First-principles data

crystal & case & functional & remark & orders of magnitude in uptake-rate ratio, oxidized Cu over SiO$_{2}$, at 150 °C & orders of magnitude in uptake-rate ratio, oxidized Cu over SiO$_{2}$, at 250 °C & orders of magnitude in uptake-rate ratio, oxidized Cu over SiO$_{2}$, at 350 °C \\
\hline
native copper oxide, modeled as Cu$_{2}$O(100) with 5.6 bridging OH groups per nm², versus amorphous SiO$_{2}$ with 4.1 OH groups per nm² & initial uptake of tetrakis(ethylmethylamido)hafnium with no inhibitor, precursor at 10 Pa & transition-state theory on rev-vdW-DF2//r²SCAN+rVV10 (no better than guessing on published processes) & this method missed its lab check on sticking probabilities; first steps on ideal surfaces, not a film's selectivity; one patch of a glass that a learned potential made; the slab has a lower form; this approach missed its lab check on selectivity; uptake on SiO2 may be too high; uptake on oxidised Cu may be too high & 0.0 & 0.0 & 0.0 \\